Calculated properties

Within HSE06 at r2SCAN's lattice, the Mg<sub>Si</sub> defect in alpha-quartz SiO<sub>2</sub> in P3<sub>2</sub>21, no. 154 (charge -2, C2 symmetry, atom: the defect's Mg, with 4 O as neighbours) is found to have an ω<sub>E</sub> (stiffest axis, all other atoms clamped) of 465 cm-1.